r2SCAN+rVV10 run on GaCl3 adsorbed on silanol-terminated α-quartz SiO2(0001), 9.7 geminal Si–OH nm⁻², adsorbed as the whole molecule, 0.70 per square nanometre finished: shortest Ga-O bond length between adsorbate and surface = 2.00 Å, min. d(H···Cl), H-bond with surface O-H as the donor = 2.23 Å, maximum adsorption-induced Ga–Cl bond length change = 0.071 Å
DFT (r2SCAN) run on Ru (P63/mmc), free-standing 0.8 nm diameter [2-1-10] nanowire, 10 atoms per repeat finished: proportion of bulk bonds up to 3.17 Å long missing from the unrelaxed as-cut structure = 30 %, ratio of undercoordinated to total atoms N_uc/N_tot for the ideal bulk truncation = 80 %
transition-state theory on HSE06-D3(BJ)//r2SCAN+rVV10 run on Si(100)(2×1) saturated with one OH/H pair per dimer (all OH on one side of the row), reaction Si-H* + aniline → Si-NHPh* + H2, in-plane cell area 1.18 nm², pressure of the gas 10 Pa (remark: r2SCAN+rVV10 missed its lab check on sticking probabilities; with estimated vibrations) finished: log10 of net reaction events per site per second at 150 °C, disregarding competing reactions = -13.0, log10 of net reaction events per site per second at 250 °C, disregarding competing reactions = -10.7, log10 of net reaction events per site per second at 350 °C, disregarding competing reactions = -9.1, log10 of net reaction events per site per second at 450 °C, disregarding competing reactions = -7.9
DFT (PBEsol) run on (21-33) twin in hcp Ti (remark: the same calculation in r2SCAN missed its lab check; a lower structure may exist; may depend on the cell's size; the boundary is a wide layer) finished: γ_GB = 0.711 J/m2
hybrid DFT (HSE06) run on F on O's site in amorphous In-Ga-Zn oxide (In:Ga:Zn = 1:3:6), at an O site originally bonded to Ga at 1.84 Å, Zn at 1.99 Å, Zn at 2.01 Å, Zn at 2.07 Å (remark: a learned potential made the glass; not checked against measurements; one site in one model) finished: energy of the oxygen vacancy filling reaction with half a molecule of F2 (defect charge 0 unfilled and +1 filled, Fermi level at the conduction band minimum, negative if favoured) = -4.48 eV, energy of the oxygen vacancy filling reaction with half a molecule of F2 (defect charge +2 unfilled and +1 filled, Fermi level at the conduction band minimum, negative if favoured) = -4.65 eV
r2SCAN on HSE06 geometries run on alpha-Al2O3 (#167), Ge_Al–Va_O complex, charge 0, spin 1/2, about C1 symmetry, nucleus: O with 4 Al at 1.86 to 1.99 Å, 3.82 Å from the atom with the most spin finished: ¹⁷O quadrupolar coupling constant C_Q = 2.32 MHz, Voronoi spin population of the atom = 0.036 electrons
PBEsol on HSE06 geometries run on beta-Si3N4 (P63/m), vacancy of N, charge -2, spin 1/2, on the N site with 3 Si at a mean 1.74 Å, about Cs symmetry, nucleus: Si with 4 N at 1.71 to 1.75 Å, 5.19 Å from the atom with the most spin, mean of 2 alike finished: Voronoi spin population of the atom = 0.016 electrons
r2SCAN+rVV10 run on a single Ru adatom on monolayer WSe2 (remark: this method missed its lab check on metal adatoms) finished: adsorption energy relative to the free atom (negative = bound) = -2.164 eV
r2SCAN+rVV10 run on polar orthorhombic (Pca21) Hf0.5Zr0.5O2 with Y on 3.12% of the cation sites, Ga on 3.12% of the cation sites and compensating vacancies on 1.56% of the O sites, stress-free, one quasi-random Hf15Zr15YGaO63 cell finished: one third of the trace of the static dielectric tensor at fixed strain = 23.7, low-frequency dielectric constant along [100], the long axis, at constant strain = 20.3, ε_b at fixed strain (static) = 24.6, static relative permittivity ε_r along the polar c-axis at constant strain = 26.2
rev-vdW-DF2//r2SCAN+rVV10 run on AlN(10-10), with one NH2 on each top Al and one H on each top N, reaction N-AlCl2* + NH3 → N-AlCl(NH2)* + HCl (co-reactant's ligand exchange; following N-H* + AlCl3 → N-AlCl2* + HCl; the grafted Al is bonded to one N and two NH2 of the surface), 0.93 nm² cell (remark: not checked against measurements) finished: binding energy before reaction (negative if bound) = -0.45 eV, E(separated products) − E(separated reactants) = 1.01 eV, energy of reaction from isolated reactants to adsorbed products, before any product desorbs = -0.11 eV, desorption energy E_des (gaseous product) = 1.12 eV
ωB97M-V//ωB97X-D3(BJ) run on gas-phase DEA reaction MoCl2(NH2) + e⁻ → MoCl(NH2)⁻ + Cl (remark: not checked against measurements; a ground state's spin is unsure) finished: thermodynamic threshold energy at 0 K = 3.08 eV
DFT (r2SCAN) run on amorphous Al2O3 between W(110) electrodes with 6.2 more O per nm², added O atom (bonded to 6 W at 1.95 to 2.63 Å; 3.3 Å into the electrode from the electrode's outer plane) at interstitial O (3.3 Å into the electrode from the electrode's outer plane) in a stack (remark: one small model of the interface; the stack has a lower, rebuilt form) finished: ground-state Bader charge of O = -1.32 e